DFT results

tetragonal FeOsO4 (P-421m)
functional: r²SCAN
atomic volume: 10.5 Å3/atom

tetragonal Li3FeN2 (P-4m2)
functional: r²SCAN
atomic volume: 9.0 Å3/atom

tetragonal ThMn2Ge2 (I4/mmm)
functional: r²SCAN
atomic volume: 18.9 Å3/atom

MnNi2Bi (P4/mmm)
functional: r2SCAN+rVV10
atomic volume: 14.7 Å3/atom

Na2Cu3O4 (Pnma)
functional: r2SCANh
atomic volume: 11.5 Å3/atom

V3Rh5 (Amm2)
functional: r²SCAN
atomic volume: 13.5 Å3/atom

rhombohedral Nb2Mn3Be (R-3m)
functional: PBEsol
atomic volume: 12.3 Å3/atom

monoclinic Ba3Y2P4 (P21/m)
functional: r²SCAN
atomic volume: 30.1 Å3/atom